First-principles data

SG4 run on ZrAuGe2 [P4/mmm], Pd substituting for Au, 1 in 8 finished: density of states within about 0.4 eV of the Fermi level = 0.454 states/eV per atom